formula  symmetry  method  result
Ca5MnO6  C2/m  r²SCAN+U  Vzz(Mn) -0.85 ×10²¹ V/m²; electric field gradient asymmetry η at the manganese nucleus 0.22; absolute value of eQV_zz/h at the manganese nucleus 6.75 MHz; Mn NQR frequency ν_NQR (highest line) 2.01 MHz
La2MgFeC  P4/mmm  r²SCAN  cell volume per atom 22.7 Å³/atom
LaY4Ag5  P4/mmm  r²SCAN  La 5d electron count per atom (filled states) 2.3; mean energy of the filled lanthanum 5d states measured from the Fermi level -1.60 eV; La 4f electron count per atom (filled states) 0.1; mean energy of the filled lanthanum 4f states measured from the Fermi level -1.40 eV; Y 4d electron count per atom (filled states) 2.1; mean energy of the filled yttrium 4d states measured from the Fermi level -1.90 eV
La3GaBr3  Pm-3m  r²SCAN+rVV10  mean Bader basin volume V_Bader of La 25.5 Å3; mean Bader basin volume V_Bader of Ga 36.8 Å3; mean Bader basin volume V_Bader of Br 37.2 Å3
Ba2FeV2O9  P21/m  r²SCAN+U  B/G 2.16; compressional wave velocity 4.44 km s⁻¹; transverse speed of sound 2.37 km s⁻¹; average elastic wave velocity vm 2.65 km s⁻¹; Debye temperature TD 321 K; minimal lattice thermal conductivity (k_min) 0.84 W/m-K
Y6C4Te  Cmcm  r²SCAN  average Y Bader charge 1.73 e; average C Bader charge -2.22 e; average Te Bader charge -1.50 e
BaCu2Ga2  C2/c  r²SCAN  lightness (L*) 78; a* (CIELAB colour) -1; CIELAB b* 5; chroma (C*ab) 5
KYb2F7  Cmmm  r²SCAN  K 3p electron count per atom (filled states) 6.0; band center ε_3p − E_VBM of occupied K states -11.42 eV; Yb 5d electron count per atom (filled states) 0.9; band center ε_5d − E_VBM of occupied Yb states -3.90 eV; Yb 4f electron count per atom (filled states) 13; band center ε_4f − E_VBM of occupied Yb states -1.22 eV
Ba2MgAu2  Ibam  r²SCAN  400–700 nm absorption cross section per volume of a sphere in water in the small-particle limit 42 μm²/μm³; 700–1350 nm absorption cross section per volume of a sphere in water in the small-particle limit 6.8 μm²/μm³
Y3Mg2RhIr2In  Amm2  r²SCAN  shear modulus of elasticity 34.3 GPa; E 92.3 GPa; Poisson's ratio σ 0.35; crystal density 8.17 g/cc; bulk modulus under hydrostatic loading 101 GPa; universal elastic anisotropy index 0.50
NiNb2O6  P321  r²SCAN+U  incompressibility 199 GPa
Y6CS5  C2/m  r²SCAN  Y 4d electron count per atom (filled states) 2.1; C 2p electron count per atom (filled states) 3.4; mean energy of the filled carbon 2p states measured from the Fermi level -2.67 eV; S 3p electron count per atom (filled states) 4.7; mean energy of the filled sulfur 3p states measured from the Fermi level -5.32 eV
TlSmW2O8  C2/c  r²SCAN  energy separation ΔE to the next valence band 0.08 eV
Au5Al2Sn2  P-1  r²SCAN  calculated Eg^SOC 0.00 eV
Rb2Sb2Te3S  P1  r²SCAN+rVV10  E_hull 33 meV/atom; E_coh per atom 2.87 eV atom⁻¹; crystal density 4.40 g/cc; energy of formation including the spin-orbit interaction -0.634 eV atom⁻¹
C8H14CuO12  P21  HSE  calculated VBM–CBM gap 4.60 eV